Calculated properties

Q: What does transition-state theory on r²SCAN+rVV10 (no better than guessing on published processes) give for the initial uptake of tricarbonyl(1,3-cyclohexadiene)ruthenium after the inhibitor butanal (100 Pa; a full layer wherever it stays) on bare TiN(100) versus amorphous SiO2 with 4.1 OH per nm² (precursor at 10 Pa) (remark: this method missed its lab check on sticking probabilities; first steps on ideal surfaces, not a film's selectivity; one patch of a glass that a learned potential made; the limits are for a further step that takes 1 s or no time; the slab has a lower form; this approach missed its lab check on selectivity; uptake on SiO2 may be too low; uptake on TiN(100) may be too low)?
A: The lower limit of the base-10 logarithm of the rate of uptake on TiN(100) relative to that on SiO₂ at 150 °C is -53.1, the lower limit of the base-10 logarithm of the rate of uptake on TiN(100) relative to that on SiO₂ at 250 °C is -43.2, the lower limit of the base-10 logarithm of the rate of uptake on TiN(100) relative to that on SiO₂ at 350 °C is -36.4, the log10(r_TiN(100)/r_SiO₂) upper bound (150 °C) is -45.3, the log10(r_TiN(100)/r_SiO₂) upper bound (250 °C) is -34.5 and the log10(r_TiN(100)/r_SiO₂) upper bound (350 °C) is -29.4.